| crystal | system | theory | result |
|---|---|---|---|
| β-gallium(III) oxide | Li-Zn pair ($\mathrm{Li_{Ga}}$–$\mathrm{Zn_{Ga}}$), 0 charge state, spin-1/2, at Ga sites with 4 and 4 O neighbors at average distances of 1.84 and 1.84 Å respectively, near-C1 symmetry | DFT-HSE06 | net spin on all the Ga atoms -0.02 electrons; net spin on all the Li atoms 0.00 electrons; net spin on all the O atoms 1.02 electrons; net spin on all the Zn atoms 0.00 electrons |
| wurtzite gallium(III) nitride | Rh on the Ga site ($\mathrm{Rh_{Ga}}$), defect charge -1, electron spin 3/2, point symmetry close to C_3v | DFT-HSE06 | net spin on all the Ga atoms 0.12 electrons; net spin on all the N atoms 0.76 electrons; net spin on all the Rh atoms 2.12 electrons |